Simulation summary

Q: What does DFT (r2SCAN) give for SnTiO₄ (I4̄m2)?
A: The formation energy referenced to the I41/amd phases of TiO₂ and SnO₂ is 37.92 meV/atom.

Q: What does DFT (r2SCAN) give for zinc blende BeS (under biaxial strain of +2% in the (110) plane) (remark: without LO-TO splitting)?
A: The highest phonon wavenumber at q = 0 (without LO–TO splitting) is 546 cm-1.

Q: What does DFT (PBEsol) give for AuLaO (P4/nmm) (remark: without LO-TO splitting)?
A: The highest phonon wavenumber at q = 0 (without LO–TO splitting) is 448 cm-1.

Q: What does PBEsol+SOC give for B20 MnSi?
A: The total magnetic moment per atom is 0.49 μB/atom.
As measured, MnSi (P213) has a saturation moment per atom of 0.2 μB (magnetization measurement).

Task: estimate the r2SCAN+D3(BJ) result for MgSc2Ti (Cmmm).
Answer: mean density of states in a window of roughly ±0.4 eV centred on E_F 1.000 states/eV per atom

Task: estimate the DFT (r2SCAN) result for CuPdPtCr (F222).
Answer: total magnetic moment per atom 0.77 μB/atom

Q: What does DFT-LDA give for Na3LiCl3Br (P4/mmm)?
A: The electron band mass is 0.37 m_0.

Q: What does DFT (r2SCAN) give for AgYBaSSe₂ (Cmcm)?
A: The lowest optical-branch frequency at the BZ center (negative for an imaginary mode) is 53.09 cm-1, the directionally averaged lattice thermal conductivity κ_L at 300 K is 2.117 W m⁻¹ K⁻¹ and the average κ_L at 300 K (isotopically pure) is 2.131 W m⁻¹ K⁻¹.